Calculations on CrS2 [Fd-3m] with r2SCAN meta-GGA yield a L* value of 58, an a* coordinate in CIELAB color space of 2, a yellowness (b*) of -14 and a CIELAB chroma C* of 15. Calculations on PbFeZr(PO4)3 [No. 161] with r²SCAN+U yield a calculated E_gap of 2.78 eV. Calculations on La2Pt6GaSi [No. 59] with r2SCAN meta-GGA yield a bare conduction-electron plasma energy Ep of 3.54 eV, a minimum Drude plasma frequency over polarization directions of 3.20 eV, an energy of the lowest plasmon mode of 12.12 eV, a −ε′/ε″ (633 nm) of 0.06, a fraction of incident sunlight absorbed by an opaque specimen of 42 % and a visible light transmittance of a 10 nm film of 26 %. With r²SCAN+rVV10, we obtain for La2TeS [No. 166] a density of states at the Fermi energy including spin-orbit interaction of 0.30 per eV per atom.